| Crystal | Symmetry | Functional | Result |
|---|---|---|---|
| MgRhCuGa | F-43m | r2SCAN meta-GGA | density 7.791 g/cm³; mean distance to the nearest neighbour 2.622 Å; lattice constant a 6.056 Å; mean distance from the Cu site to its 8 nearest neighbours 2.622 Å |
| Ti3TaAl2C2 | P3m1 | r2SCAN meta-GGA | density 6.000 g/cm³; mean distance to the nearest neighbour 2.304 Å; lattice constant a 3.052 Å; lattice constant c 13.81 Å; mean distance from the Al site to its 12 nearest neighbours 2.963 Å |